Computed values

At the r2SCAN+rVV10 level, the (10-10) facet of BiBaLi [P63/mmc] shows a semilocal ionisation energy of 3.02 eV and a semilocal electron affinity of 2.25 eV. At the r²SCAN level, RuGaCl5 [C2/c] shows a density of 3.55 g/cm³, an energy above competing phases of 81 meV/atom and a cohesive energy of 3.17 eV/atom.